Simulation summary

| formula | system | method | Ti–Br distance (bond broken in the reaction) [Å] | Mayer bond order for the titanium–bromine bond that undergoes cleavage in the reaction | Al–H distance (bond broken in the reaction) [Å] | Mayer bond order for the aluminum–hydrogen bond that undergoes cleavage in the reaction | titanium–hydrogen distance for the bond that the reaction forms [Å] | Mayer bond order of the new Ti–H bond made by the reaction |
|---|---|---|---|---|---|---|---|---|
| the reactant complex of the gas-phase ligand exchange TiH3Br + AlH3 → TiH4 + AlH2Br | singlet | ωB97X-D3(BJ) | 2.34 | 1.10 | 1.68 | 0.59 | 1.90 | 0.38 |